[r2SCAN+D4] rhombohedral ordered Hg0.75Zn0.25Se [R3m, No. 160], (11-20) plane strained biaxially by -1%: energy relative to the unstrained structure = 1.365 meV per atom, mean in-plane stress σ∥ (positive = tensile) = -0.796 GPa
[HSE12] orthorhombic Hf4SrBa3O12 [Amm2, No. 38], (001) plane strained biaxially by +3.6%: theoretical direct band gap = 5.482 eV
[DFT-PBEsol] rhombohedral YCsSeTe [R3m, No. 160]: formation energy from the elements = -1.55 eV atom⁻¹
[DFT-PBEsol] tetragonal Co4Mn3Ge [I4/mmm, No. 139], biaxially strained by +1.6% in the (100) plane, cell otherwise fixed: density of states within about 0.2 eV of the Fermi energy = 0.603 states/eV per atom, spin polarization around the Fermi energy = 97.94 %, largest local spin magnetic moment μ_spin = 2.943 μB, energy relative to the unstrained structure = 9.246 meV per atom, mean in-plane stress σ∥ (positive = tensile) = 7.856 GPa
[DFT (LDA)] triclinic In2Na2SiGe3O12 [P1, No. 1]: harmonic average of the effective mass of holes over crystal directions = 2.825 mₑ
[DFT-HSE06] tetragonal Co2YSiAs [I4mm, No. 107]: theoretical band gap = 0.00 eV
[optB86b-vdW] hexagonal SnCr3Ge2 [P6/mmm, No. 191]: formation energy from the elements = 0.08 eV atom⁻¹
[r2SCAN+SOC] Hg2Cd3S2Te3 [Imm2] (remark: doubtful: the gap is so narrow that the bands may be crossed or inverted): theoretical direct band gap = 0.049 eV